First-principles data

Si(111), with one H on each top Si atom, N atom (in F2N; bonded to 2 F, and to Si of the surface) of reacted NF3 (split into F2N (on Si) and F (on Si)), coverage 0.87 per nm²
functional: r2SCAN+rVV10
remark: other products may be lower
bond length d(N-F): 1.42 Å
r(N_ads–Si_surf): 1.86 Å
vertical position with respect to the top non-H surface atom prior to adsorption: 1.8 Å

Ru(0001) with one hcp-bound O atom per four top-layer Ru atoms (2×2 periodicity), N atom (bonded to 3 F, and to Ru of the surface) of intact adsorbed NF3, adsorbed at a surface density of 0.99 × 10¹⁴ per cm²
functional: r2SCAN+rVV10
remark: at best metastable, as a reacted form is lower
bond length d(N-F): 1.39 Å
r(N_ads–Ru_surf): 2.19 Å
vertical position with respect to the top non-H surface atom prior to adsorption: 1.1 Å

bare (111)-oriented iridium surface, N atom (in FN; bonded to F, and to Ir of the surface) of reacted NF3 (split into FN (on Ir) and 2 × F (on Ir)), adsorbed at a surface density of 0.98 × 10¹⁴ per cm²
functional: r2SCAN+rVV10
remark: other products may be lower
bond length d(N-F): 1.40 Å
r(N_ads–Ir_surf): 1.79 Å
vertical position with respect to the top non-H surface atom prior to adsorption: 2.1 Å

SiO2(101) (α-cristobalite, OSiMe3: 2.4 nm⁻², OH: 2.4 nm⁻²), N atom (in F2N; bonded to 2 F, and to C of the surface) of reacted NF3 (split into CH3F2N (with CH3 from the slab, with no bond to the surface) and F (on Si)), adsorbed at a surface density of 0.61 × 10¹⁴ per cm²
functional: r2SCAN+rVV10
remark: one of several forms of this termination; other products may be lower
bond length d(N-F): 1.42 Å
r(N_ads–C_surf): 1.45 Å
vertical position with respect to the top non-H surface atom prior to adsorption: -0.2 Å